Simulation summary

| formula | case | theory | remark | change in the mean binding-energy difference O 1s minus Ga 2p relative to crystalline β-Ga$_2$O$_3$, mean over 8 quenched samples [eV] | lowest of 8 quenched samples, change in the mean E$_B$(O 1s) − E$_B$(Ga 2p) relative to crystalline β-Ga$_2$O$_3$ [eV] | change in the mean O 1s − Ga 2p binding-energy difference relative to crystalline β-Ga$_2$O$_3$, highest of 8 quenched samples [eV] | 1σ spread of the change in the mean binding energy difference (O 1s − Ga 2p) across 8 quenched samples [eV] | shift of the mean BE(O 1s) − BE(In 3d) versus crystalline In$_2$O$_3$, averaged over 8 quenched samples [eV] | Δ(mean ΔBE O 1s − In 3d) vs crystalline In$_2$O$_3$, lowest among 8 quenched samples [eV] |
|---|---|---|---|---|---|---|---|---|---|
| amorphous indium gallium oxide with an atomic In:Ga ratio of 3:1 | without defects | LAK ΔSCF on r2SCAN geometries | such values missed their lab check; a learned potential made the glass | -0.40 | -0.47 | -0.30 | 0.06 | -0.02 | -0.09 |